a-InGaZnO4 (low density, 4.75 g/cc), O atom (bonded to 1 Ga and 2 Zn; 2.99 Å from the defect) at interstitial H (charge -1; as H on metal; nearest metals Zn at 1.7 Å, In at 2.1 Å, Zn at 2.9 Å, In at 2.9 Å and Ga at 3.3 Å); HSE06 on r2SCAN geometries (remark: such values missed their lab check; a learned potential made the glass; usually not the lowest form at this charge); quadrupole coupling C_Q of ¹⁷O 5.30 MHz